DFT results

At the HSE level, KAlO2 (P41212) shows a calculated E_g (direct) of 5.64 eV.

According to r²SCAN, MgTi2CN2 (P-3m1) has a formation enthalpy of -1.34 eV per atom.